{"compound": "CdPd₂V", "space_group": "Cmmm", "method": "HSEsol", "density of states within about 0.4 eV of the Fermi energy [states/eV per atom]": 0.489}